amorphous In-Ga-Zn oxide (In:Ga:Zn = 1:3:6), O atom (bonded to 1 In, 1 Ga and 2 Zn; 3.85 Å from the defect) at interstitial H (charge -1; as H on metal; nearest metals Ga at 1.6 Å, Ga at 2.0 Å, Ga at 2.9 Å, In at 3.0 Å and Zn at 3.3 Å) / r2SCAN (remark: such values missed their lab check; a learned potential made the glass; usually not the lowest form at this charge) / ¹⁷O QCC (C_Q) 2.31 MHz / EFG asymmetry parameter η 0.61
amorphous ternary oxide containing indium and zinc in a mole ratio of 1 to 2, O atom (bonded to 3 In and 1 Zn; 2.49 Å from the defect) at interstitial H (charge -1; as H on metal; nearest metals Zn at 1.8 Å, In at 1.9 Å, In at 2.3 Å, Zn at 2.8 Å and Zn at 3.2 Å) / LAK on r²SCAN geometries (remark: such values missed their lab check; a learned potential made the glass; usually not the lowest form at this charge; includes a lasting rearrangement of the glass; the sign means little, as η is near 1) / ¹⁷O QCC (C_Q) 1.51 MHz
amorphous mixed oxide of indium, gallium and zinc in the atomic proportions 2:1:2, O atom (bonded to 2 Ga and 1 Zn; 2.67 Å from the defect) at an O vacancy (charge 0; the missing O was bonded to 1 In, 1 Ga and 1 Zn; nearest metals Ga at 1.6 Å, In at 1.6 Å, Zn at 2.0 Å, In at 3.3 Å and Zn at 3.4 Å) / LAK on r²SCAN geometries (remark: such values missed their lab check; a learned potential made the glass) / ¹⁷O QCC (C_Q) 3.98 MHz
amorphous ternary oxide containing indium and gallium in a mole ratio of 1 to 5, O atom (bonded to 3 Ga; 3.06 Å from the defect) (the higher in coupling of 2 such) at an O vacancy (charge 0; the missing O was bonded to 1 In and 2 Ga; nearest metals In at 1.8 Å, Ga at 1.8 Å, Ga at 3.0 Å, Ga at 3.1 Å and Ga at 3.5 Å) / LAK on r²SCAN geometries (remark: such values missed their lab check; a learned potential made the glass) / ¹⁷O QCC (C_Q) 4.80 MHz